DFT results

FrRb11(OCN)11(SeCN) (P1), (010) surface; DFT-r2SCAN; surface energy: 0.22 J/m²
cubic OsSSe (P213, cubic), (201) surface plane; DFT-r2SCAN; work function: 5.04 eV
MoS3 (P21/m), (10-1) surface; r2SCAN+rVV10; surface energy: 0.21 J/m²
triclinic Al7FMnNb8O31 (P1, triclinic), (100) surface plane; DFT-r2SCAN; surface energy: 1.00 J/m²
cubic Co4Mn4Rh4Sb3Sn (P-43m, cubic); DFT-r2SCAN; formation energy: -0.35 eV per atom
rhombohedral Al8La3Sr (R3m, rhombohedral); DFT-r2SCAN; net magnetic moment: 0.00 μB per atom
ZrNb2WMoO13 (Pm); DFT-r2SCAN; formation energy: -2.65 eV per atom
triclinic Ag23F48InKNi7 (P1, triclinic); r2SCAN+U; formation energy: -1.64 eV per atom